Computed values

C10H20Br2GeS4 in P2/c; r2SCAN+rVV10; modulus of elasticity in shear: 3.8 GPa; Young's modulus (Y): 10.2 GPa; Poisson ratio (ν): 0.35; mass density: 2.00 g/cc; bulk modulus B: 11.6 GPa; universal anisotropy factor AU: 3.5
Sc11Ir4 in Fm-3m; DFT (r2SCAN); modulus of elasticity in shear: 36.3 GPa; Young's modulus (Y): 97.8 GPa; Poisson ratio (ν): 0.35; mass density: 7.05 g/cc; bulk modulus B: 107 GPa; universal anisotropy factor AU: 0.30
HfAgZn11 in C2/m; DFT (r2SCAN); modulus of elasticity in shear: 57.9 GPa; Young's modulus (Y): 148 GPa; Poisson ratio (ν): 0.27; mass density: 8.65 g/cc; bulk modulus B: 108 GPa; universal anisotropy factor AU: 0.26
Sr4CaSi3 in I4/mcm; DFT (r2SCAN); modulus of elasticity in shear: 26.0 GPa; Young's modulus (Y): 62.8 GPa; Poisson ratio (ν): 0.21; mass density: 3.14 g/cc; bulk modulus B: 35.9 GPa; universal anisotropy factor AU: 0.29
Co3Pt in Pmmn; DFT (r2SCAN); modulus of elasticity in shear: 96.6 GPa; Young's modulus (Y): 254 GPa; Poisson ratio (ν): 0.32; mass density: 12.9 g/cc; bulk modulus B: 231 GPa; universal anisotropy factor AU: 0.22
MgZn7Se8 in F-43m; DFT (r2SCAN); modulus of elasticity in shear: 27.6 GPa; Young's modulus (Y): 72.3 GPa; Poisson ratio (ν): 0.31; mass density: 4.99 g/cc; bulk modulus B: 62.8 GPa; universal anisotropy factor AU: 0.83
Ca2MgPt2Ga3 in Cm; DFT (r2SCAN); modulus of elasticity in shear: 30.8 GPa; Young's modulus (Y): 79.8 GPa; Poisson ratio (ν): 0.29; mass density: 7.33 g/cc; bulk modulus B: 60.1 GPa; universal anisotropy factor AU: 1.1
Tl3V5O14 in P31m; DFT (r2SCAN); modulus of elasticity in shear: 21.5 GPa; Young's modulus (Y): 55.5 GPa; Poisson ratio (ν): 0.29; mass density: 5.36 g/cc; bulk modulus B: 26.1 GPa; universal anisotropy factor AU: 3.2
V2O3F in Imma; r2SCAN+U; modulus of elasticity in shear: 77.1 GPa; Young's modulus (Y): 198 GPa; Poisson ratio (ν): 0.28; mass density: 4.45 g/cc; bulk modulus B: 121 GPa; universal anisotropy factor AU: 2.5; vs measured: V2O3F (rutile, P42/mnm): density = 4.57 g/cm³ (X-ray density, X-ray cell)
Hf6Rh7Al16 in Fm-3m; DFT (r2SCAN); modulus of elasticity in shear: 76.2 GPa; Young's modulus (Y): 197 GPa; Poisson ratio (ν): 0.29; mass density: 8.10 g/cc; bulk modulus B: 158 GPa; universal anisotropy factor AU: 0.65
ZrV(PO4)2 in C2/m; r2SCAN+U; modulus of elasticity in shear: 59.2 GPa; Young's modulus (Y): 147 GPa; Poisson ratio (ν): 0.24; mass density: 3.86 g/cc; bulk modulus B: 82.8 GPa; universal anisotropy factor AU: 0.95
Sn2P2S6 in Pc; DFT (r2SCAN); modulus of elasticity in shear: 10.1 GPa; Young's modulus (Y): 24.7 GPa; Poisson ratio (ν): 0.22; mass density: 3.31 g/cc; bulk modulus B: 13.4 GPa; universal anisotropy factor AU: 1.4; vs measured: density = 3.574 g/cm³ (monoclinic, single crystal, calculated from X-ray cell)